DFT results

rev-vdW-DF2 gives R-stacked bilayer WS2 sliding from the AbA BcB to the AbA CaC configuration (under a normal load of 1 GPa, stacking sequence read from the bottom, uppercase = anion) (remark: not checked against measurements; sensitive to the choice of valence shells) a line energy of a shear domain wall in the Frenkel-Kontorova model of 1.167 eV/nm, a formation energy of a tensile domain wall within the FK model of 1.853 eV/nm and a width of a tensile domain wall in the Frenkel–Kontorova model of 5.66 nm.